Task: estimate the PBE0-D3(BJ) result for gaseous SnF4(OMe2).
Answer: central-atom-to-ligand Sn-F distance 1.904 Å, central-atom-to-ligand Sn-O distance 2.249 Å, partial charge on the central Sn from IAO population analysis 2.16 e and Bader charge of the central Sn atom 2.74 e